DFT results

Within PET-OMAD-S (machine-learned potential), trigonal Nb2Si3C5 (P3m1) is found to have a ΔHf of 0.0 eV per atom. Be3HgTe4 (P-43m) was studied in MACE-MPA-0 (machine-learned potential), where its ΔHf equals -0.3 eV per atom. A 2D sheet of rhombohedral tin zirconium oxide (SnZrO3) (R-3) (1-layer) was studied in r²SCAN (remark: doubtful: it includes the strain energy of another functional's geometry), where its ΔHf equals -2.7 eV per atom. Within SevenNet-l3i5 (machine-learned potential), BaSrGa2F10 (C2) is found to have a ΔHf of -3.2 eV per atom. orthorhombic Ce4B3C5 (Pmm2) was studied in HSE (remark: doubtful: it includes the strain energy of another functional's geometry), where its ΔHf equals -0.5 eV per atom. Within AM05, tetragonal Rh-Pt-Cu compound RhPtCu4 (P4/mmm) (remark: doubtful: it includes the strain energy of another functional's geometry) is found to have a ΔHf of 0.0 eV per atom. Within DFT-LDA, Ni8SnAs2 (P-1) (remark: doubtful: it includes the strain energy of another functional's geometry) is found to have a ΔHf of -0.2 eV per atom. Within GGA-PBEsol, orthorhombic Ag-Au-Sn compound Ag3AuSn4 (Cmce) is found to have a ΔHf of -0.1 eV per atom. trigonal Ba-Zn-Bi compound BaZn2Bi2 (P-3m1) was studied in PET-OMat-S (machine-learned potential), where its ΔHf equals -0.3 eV per atom. tetragonal thallium mercury tin telluride (Tl2HgSnTe4) (I-42m) was studied in vdW-DF3-opt1, where its ΔHf equals -0.2 eV per atom. hexagonal Nb-Ir-Al compound Nb2IrAl3 (P63/mmc) was studied in BEEF-vdW, where its ΔHf equals -0.6 eV per atom. Within PBEsol+D3(BJ), orthorhombic ordered CdS0.6Se0.4 (Imm2) (remark: doubtful: it includes the strain energy of another functional's geometry) is found to have a ΔHf of -0.6 eV per atom. Within r²SCAN, orthorhombic indium gallium aluminum nitride (InGa3Al2N6) (Pmm2) is found to have a ΔHf of -0.8 eV per atom. Within HSE, a 2D sheet of tantalum sulfide (Ta2S) (remark: doubtful: it includes the strain energy of another functional's geometry) is found to have a ΔHf of -0.7 eV per atom. As measured, SnO (romarchite, P4/nmm) has a formation enthalpy of -280.71 kJ/mol. orthorhombic tin oxide (SnO) (Pca21) was studied in SevenNet-0 (machine-learned potential) (remark: doubtful: it includes the strain energy of another functional's geometry), where its ΔHf equals -1.3 eV per atom. rhombohedral Ca-Cu-Zn compound Ca3Cu7Zn2 (R-3m) was studied in MACE-MPA-0 (machine-learned potential), where its ΔHf equals -0.2 eV per atom. Within rVV10, a sheet of InGa3TeSe3 (Cm) (1 layer) is found to have a ΔHf of -0.4 eV per atom. Within GGA-PBEsol, cubic silver molybdenum tungsten oxide (Ag4MoWO8) (F-43m) is found to have a ΔHf of -1.2 eV per atom. rhombohedral Co-Pt-Cu compound Co2Pt3Cu3 (R3m) was studied in GGA-PBEsol, where its ΔHf equals 0.1 eV per atom. Within HSE, Ba5Ca (P4/mmm) (remark: doubtful: it includes the strain energy of another functional's geometry) is found to have a ΔHf of 0.0 eV per atom. orthorhombic titanium gallium nitride (Ti4GaN2) (Cmcm) was studied in DFT-LDA (remark: doubtful: it includes the strain energy of another functional's geometry), where its ΔHf equals -1.5 eV per atom. Within SevenNet-0 (machine-learned potential), orthorhombic Ca-Mg-In compound Ca3Mg2In2 (Immm) is found to have a ΔHf of -0.3 eV per atom. trigonal chromium indium chloride (Cr2InCl6) (P-31m) was studied in DFT-LDA (remark: doubtful: it includes the strain energy of another functional's geometry), where its ΔHf equals -1.1 eV per atom. tetragonal sodium silver chloride (Na2AgCl3) (I4/mmm) was studied in PET-MAD-S 1.6 (machine-learned potential), where its ΔHf equals -1.6 eV per atom. A 2D sheet of monoclinic ordered ZrS1.5Se0.5 (C2/m) (1-layer) was studied in rVV10, where its ΔHf equals -1.5 eV per atom. Within r²SCAN, monoclinic lead selenide (Pb6Se5) (C2/m) is found to have a ΔHf of -0.5 eV per atom. Ba3SrBi2S (Immm) was studied in r2SCAN+SOC, where its ΔHf equals -1.5 eV per atom. Within PET-OMat-S (machine-learned potential), monoclinic hafnium zirconium nickel silicide (Hf2ZrNi2Si3) (C2/m) is found to have a ΔHf of -0.9 eV per atom. FrGaS2 (C2/c) was studied in r²SCAN, where its ΔHf equals -1.2 eV per atom. Within MACE-MPA-0 (machine-learned potential), TiVRhGa (F-43m) is found to have a ΔHf of -0.5 eV per atom. Within HSE, Ag9Cu (Pmmm) (remark: doubtful: it includes the strain energy of another functional's geometry) is found to have a ΔHf of 0.0 eV per atom. Within r²SCAN, orthorhombic V-Zn-Pt compound VZnPt7 (Imm2) is found to have a ΔHf of -0.4 eV per atom.